DFT results

We ran PBEsol ΔSCF on r²SCAN+rVV10 geometries on a C atom (in C2H6N; bonded to 3 H and N; one of 2 alike) of reacted Ta(NMe2)5 (split into C8H24N4Ta (on Co and Si) and C2H6N (on Si)) on (111)-oriented CoSi₂ with a bare surface ending in the atomic planes Si, Co, Si (coverage 0.91 × 10¹⁴ cm⁻²) (remark: not checked against measurements; other products may be lower) and found that its C 1s binding energy plus the adsorbate-free surface's work function, minus the 1s binding energy of C bonded to 3 H and N in gas-phase Ta(NMe2)5 is -0.21 eV.